According to RPBE, Au6SbAsS6 (R3) (remark: doubtful: it includes the strain energy of another functional's geometry) has an energy relative to the composition-weighted average of Au3AsS3 and Au3SbS3 in their R3c forms of 3.574 meV atom⁻¹.